Formula	Case	Method	Remark	Result
a free-standing (001) film of 6 cation layers cut from monoclinic (P21/c) Hf0.5Zr0.5O2	Hf and Zr in alternate planes, 2×1 cell, bare, doped with 1 Y for Hf and 1 interstitial H per 53 Å² cell, dopants in the outermost cation layer at the face with the lower vacuum level before doping	r2SCAN+rVV10	not checked against measurements; the k-mesh can miss a band edge	IE on the side of the slab with the higher vacuum level before doping 8.11 eV; IE at the face with the lower vacuum level in the undoped film 6.91 eV; electron affinity at the face with the higher vacuum level before doping 3.75 eV; χ, face with the lower vacuum level pre-doping 2.55 eV; calculated band gap (counting any surface states) 4.4 eV
free-standing (001) slab of polar orthorhombic (Pca21) HfO2 with 4 cation layers	P ∥ c, 1×2 cell, 1 O²⁻ moved (P− face → P+ face) per 52 Å²	HSE06 on r2SCAN+rVV10 geometries	not checked against measurements; it may have no barrier to the lower form; only metastable; the k-mesh can miss a band edge	surface ionization energy at the positive end of the polarization 7.23 eV; ionization energy (IE) at the face with negative polarization charge 8.13 eV; Eea (positively polarised face) 2.83 eV; electron affinity (negative polarization face) 3.73 eV; calculated band gap (counting any surface states) 4.4 eV
6-cation-layer free-standing (001) slab of α-PbO2-structured TiO2 (Pbcn)	4.5 × 5.5 × 4.9 Å cell setting, 2×1 lateral supercell, uptake of 5 H2O per 50 Å² of each surface	r2SCAN+rVV10	the same calculation in HSE06 missed its lab check; some molecules are loosely bound and turn easily; sensitive to the arrangement of H; the k-mesh can miss a band edge	depth of the bulk valence band maximum below the average of the two surface vacuum levels 6.70 eV
isolated AlN(100) slab of 8 cation planes built from the B1 (Fm-3m) phase	2 by 2 cell, each surface having taken up 3 H2O for every 32 Å²	one-shot HSE06 on r2SCAN+rVV10 orbitals and geometries	not checked against measurements; it may have no barrier to the lower form; sensitive to the arrangement of H; only metastable; the k-mesh can miss a band edge	VBM depth below the mean vacuum level of the two faces 5.78 eV; electron affinity E_vac − EC (avg. of both sides) 1.38 eV; calculated band gap (counting any surface states) 4.4 eV
a free-standing (101) film of 6 cation layers cut from tetragonal (P42/nmc) HfO2	indexed on a 3.6 × 3.6 × 5.2 Å cell, with 2 H2O taken up on each face, doped with 2 Al for Hf and 1 O vacancy per 45 Å² cell, dopants in the second cation layer at the face with the lower vacuum level before doping	r2SCAN+rVV10	not checked against measurements; includes the doped film's leaving its phase; sensitive to the arrangement of H; the k-mesh can miss a band edge	IE on the side of the slab with the higher vacuum level before doping 6.92 eV; IE at the face with the lower vacuum level in the undoped film 4.27 eV; electron affinity at the face with the higher vacuum level before doping 4.22 eV; χ, face with the lower vacuum level pre-doping 1.56 eV; calculated band gap (counting any surface states) 2.7 eV
free-standing (111) slab of polar orthorhombic (Pca21) HfO2 with 6 cation layers	polar axis c, with 1 × (OH⁻ added on the positive face and H⁺ added on the negative face), doped with 1 Si for Hf per 45 Å² cell, dopants in the outermost cation layer at the polarization's negative face	r2SCAN+rVV10	not checked against measurements; includes a lasting rearrangement of the host; sensitive to the arrangement of H; the k-mesh can miss a band edge	surface ionization energy at the positive end of the polarization 6.51 eV; ionization energy (IE) at the face with negative polarization charge 6.85 eV; Eea (positively polarised face) 2.39 eV; electron affinity (negative polarization face) 2.73 eV; calculated band gap (counting any surface states) 4.1 eV
free-standing θ-Al2O3(100) slab (C2/m) with 6 cation layers	N-substituted ending, 1 replacements of 3 O by 2 N per face per 33 Å² cell, 2×1, hkl relative to a 11.8 Å × 2.9 Å × 5.6 Å cell	one-shot HSE06 on r2SCAN+rVV10 orbitals and geometries	this method missed its lab check; the k-mesh can miss a band edge	depth of the bulk valence band maximum below the average of the two surface vacuum levels 9.59 eV
free-standing fluorite (Fm-3m) CeO2(100) slab with 6 cation layers	-2% in-plane biaxial strain, unpassivated	one-shot HSE06 on r2SCAN+rVV10 orbitals and geometries	this method missed its lab check; the k-mesh can miss a band edge	depth of the bulk valence band maximum below the average of the two surface vacuum levels 8.21 eV
a free-standing (100) film of 6 cation layers cut from polar orthorhombic (Pca21) ZrO2	polar axis c, 1×2 cell, bare, doped with 1 Zn for Zr and 1 O vacancy per 51 Å² cell, dopants in the second cation layer	one-shot HSE06 on r2SCAN+rVV10 orbitals and geometries	not checked against measurements; the k-mesh can miss a band edge	depth of the valence band maximum below the vacuum level of the face near the dopants 8.56 eV; ionisation potential of the surface furthest from the dopants 8.36 eV; electron affinity Eea of the film face nearer the dopant atoms 3.34 eV; EA (far face) 3.14 eV; calculated band gap (counting any surface states) 5.2 eV
vacuum-separated ZrO2 (001) slab containing 6 cation layers and constructed from the monoclinic structure (space group P21/c)	dopants in the second cation layer: 2 Sm for Zr and 1 O vacancy in a bare 2×1 cell of 54 Å²	one-shot HSE06 on r2SCAN+rVV10 orbitals and geometries	not checked against measurements; includes a lasting rearrangement of the host; the k-mesh can miss a band edge; 4f levels left out	depth of the valence band maximum below the vacuum level of the face near the dopants 8.34 eV; ionisation potential of the surface furthest from the dopants 8.87 eV; electron affinity Eea of the film face nearer the dopant atoms 2.97 eV; EA (far face) 3.50 eV; calculated band gap (counting any surface states) 5.4 eV
P-3m1 hexagonal La2O3 (0001) film, free-standing, 4 cation layers	p(2×2), 2 peroxide-forming O adatoms on each face per 53 Å² cell, hkl on a = 3.9, b = 3.9, c = 6.1 Å	HSE06 on r2SCAN+rVV10 geometries	not checked against measurements; the k-mesh can miss a band edge	VBM depth below the mean vacuum level of the two faces 6.12 eV; electron affinity E_vac − EC (avg. of both sides) 1.02 eV; calculated band gap (counting any surface states) 5.1 eV
a free-standing (001) film of 6 cation layers cut from monoclinic (P21/c) Hf0.5Zr0.5O2	Hf and Zr in alternate planes, 2×1 cell, bare, doped with 2 Ga for Hf and 1 O vacancy per 53 Å² cell, dopants in the middle layers	one-shot HSE06 on r2SCAN+rVV10 orbitals and geometries	not checked against measurements; the doped film is only metastable; the k-mesh can miss a band edge	IE on the side of the slab with the higher vacuum level before doping 8.37 eV; IE at the face with the lower vacuum level in the undoped film 8.12 eV; electron affinity at the face with the higher vacuum level before doping 3.35 eV; χ, face with the lower vacuum level pre-doping 3.11 eV; calculated band gap (counting any surface states) 5.0 eV
antipolar Pbca ZrO2 (201) slab in vacuum (12 cation layers)	indices defined for lattice constants 10.1, 5.3, 5.1 Å, nothing adsorbed	one-shot HSE06 on r2SCAN+rVV10 orbitals and geometries	this method missed its lab check; the k-mesh can miss a band edge	depth of the bulk valence band maximum below the average of the two surface vacuum levels 7.06 eV
freestanding (110)-oriented rutile TiO2 (P42/mnm) film 6 cation layers thick	dopants in the second cation layer: 2 Sc for Ti and 1 O vacancy in a bare 2×1 cell of 38 Å²	r2SCAN+rVV10	not checked against measurements; the k-mesh can miss a band edge	depth of the valence band maximum below the vacuum level of the face near the dopants 7.08 eV; ionisation potential of the surface furthest from the dopants 7.58 eV; electron affinity Eea of the film face nearer the dopant atoms 4.80 eV; EA (far face) 5.29 eV; calculated band gap (counting any surface states) 2.3 eV
a free-standing (100) film of 6 cation layers cut from antipolar orthorhombic (Pbca) Hf0.5Zr0.5O2	indexed on a 10.0 × 5.2 × 5.1 Å cell, Hf and Zr in alternate planes, with 1 NH3 taken up on each face per 27 Å² cell	one-shot HSE06 on r2SCAN+rVV10 orbitals and geometries	not checked against measurements; sensitive to the arrangement of H; the k-mesh can miss a band edge	VBM depth below the mean vacuum level of the two faces 6.19 eV; electron affinity E_vac − EC (avg. of both sides) 0.72 eV; calculated band gap (counting any surface states) 5.5 eV
a free-standing (010) film of 6 cation layers cut from polar orthorhombic (Pca21) ZrO2	polar axis c, 2×1 cell, bare, doped with 1 Ti for Zr per 54 Å² cell, dopants in the middle layers	one-shot HSE06 on r2SCAN+rVV10 orbitals and geometries	not checked against measurements; the k-mesh can miss a band edge	ionisation energy on the higher-vacuum-level side 8.79 eV; ionisation potential referenced to the lower of the two faces' vacuum levels 8.60 eV; depth of the conduction band minimum below the higher of the two surface vacuum levels 3.83 eV; electron affinity χ at the face with the lower vacuum level 3.64 eV; calculated band gap (counting any surface states) 5.0 eV